When a Ga atom (bonded to 4 O; 3.63 Å from the defect) at an O vacancy (charge 0; the missing O was bonded to 1 In, 1 Ga and 2 Zn; nearest metals In at 1.9 Å, Zn at 2.0 Å, Zn at 2.2 Å, Ga at 2.3 Å and Zn at 3.6 Å) in a-InGaZnO$_{4}$ (low density, 5.53 g/cc) is calculated with LAK on r²SCAN geometries (remark: such values missed their lab check; a learned potential made the glass), the gallium-71 quadrupolar coupling C_Q is -26.2 MHz.